RuZn in P4/nmm by DFT (r2SCAN) -> magnetic moment 0.0 μB/atom
elpasolite Rb2NaGaF6 by DFT (r2SCAN) -> magnetic moment 0.0 μB/atom
LiTlSb in F-43m by DFT (r2SCAN) -> density 7.51 g/cm³, energy above competing phases 136 meV/atom, cohesive energy 2.29 eV/atom, states at Fermi level 0.32 per eV per atom
α-potassium ditelluride by hybrid DFT (HSE06) -> calculated least direct gap 1.70 eV